## H2Zn4AsPO10 (No. 1)
GGA-PBEsol results
average distance between As and its 4 nearest neighbours: 1.702 Å

## ordered In0.75Ga0.25P0.25Sb0.25As0.5 (No. 6)
GGA-PBEsol results
average distance between As and its 4 nearest neighbours: 2.586 Å
average distance between Sb and its 4 nearest neighbours: 2.740 Å